Calculated properties

| Formula | Theory | Remark | Activation barrier relative to the adsorbed reactant [eV] |
|---|---|---|---|
| surface reaction CH3NH_ads → CH2NH_ads + H_ads on C54-type TiSi2(131) terminated by both Si and Ti atoms (axis convention a < b < c) | r2SCAN+rVV10//rev-vdW-DF2 | the same calculation in rev-vdW-DF2 missed its lab check; the barrier may be too low, as DFT didn't follow the whole path | 1.14 |
| elementary step CH3C(C)CC(CH)CH3* + * → CH3C(C)CCCH3* + CH* on Ru(10-11) | rev-vdW-DF2 | this method missed its lab check | 0.62 |
| CH2OH* → CHOH* + H* on the Si-terminated (10-11) surface of hexagonal MoSi2 | r2SCAN+rVV10//rev-vdW-DF2 | the same calculation in rev-vdW-DF2 missed its lab check; the surface itself rearranges | 1.11 |
| detachment of the CCHCHCHCH ring from Mo(cyclo[CCHCHCHCH])* on Mo(321), with both the ring and Mo remaining adsorbed | optB88-vdW//rev-vdW-DF2 | the same calculation in rev-vdW-DF2 missed its lab check | 0.36 |